DFT results

Formula  System  Theory  Remark  Result
freestanding Hf0.5Zr0.5O2 membrane with (100) faces and 6 cation layers, derived from the antipolar orthorhombic Pbca polymorph  Miller indices referred to a 10.0 × 5.2 × 5.1 Å cell, alternating Hf and Zr planes, clean surface  HSE06 on r²SCAN+rVV10 geometries  this method missed its lab check; the k-mesh can miss a band edge  ionisation energy from the bulk band edge (mean of both faces) 8.59 eV
a free-standing (001) film of 6 cation layers cut from monoclinic (P21/c) ZrO2  with 1 × (O replaced by 2 Cl) on each face per 27 Å² cell  HSE06 on r²SCAN+rVV10 geometries  not checked against measurements; the k-mesh can miss a band edge  mean IE of the two faces 9.00 eV; χ (mean of both faces) 4.00 eV; computed band-gap energy (counting any surface states) 5.00 eV
freestanding (112)-oriented tetragonal HfO2 (P42/nmc) thin film with a thickness of 8 cation layers  HCl adsorbed on both surfaces at 1 per 36 Å² each, indexed to lattice parameters 3.6, 3.6 and 5.2 Å  one-shot HSE06 on r²SCAN+rVV10 orbitals and geometries  this method missed its lab check; it may have no barrier to the lower form; sensitive to the arrangement of H; only metastable; the k-mesh can miss a band edge  ionisation energy from the bulk band edge (mean of both faces) 9.57 eV